First-principles data

RhWNb6 (space group Pm-3, cubic) by DFT-PBEsol => DOS within ~0.4 eV of EF 1.011 states/eV per atom
Mg4IrPtSn2 (space group P-6m2) by WC => DOS within ~0.4 eV of EF 0.219 states/eV per atom
BiAu3Sr4 (space group I4/mmm, tetragonal), Pd_Au center (site 1 of 2), 1 of 15 replaced by r2SCAN+rVV10 => DOS within ~0.4 eV of EF 0.449 states/eV per atom
Ni2ZrHf2Si3 (space group C2/m, monoclinic) by WC => DOS within ~0.4 eV of EF 0.535 states/eV per atom
VNaCs2Cl6 (space group Fm-3m, cubic) by r2SCAN+SOC => DOS within ~0.4 eV of EF 0.412 states/eV per atom, maximum spin magnetic moment on a single atom 1.920 μB, maximum magnitude of the site-projected orbital moment 0.107 μB
Ga2NiIr2Zr3Mg (space group Amm2, orthorhombic) by DFT-PBEsol => DOS within ~0.4 eV of EF 0.563 states/eV per atom
Al4V5 (space group I4/mmm, tetragonal), Nb_V center (next to 6 Al and 6 V), 1 of 15 replaced by HISS => DOS within ~0.4 eV of EF 0.353 states/eV per atom
Y4SiPTe2 (space group P2/m, monoclinic), C_i[0] center, 32-site supercell by DFT (LDA) => DOS within ~0.4 eV of EF 0.307 states/eV per atom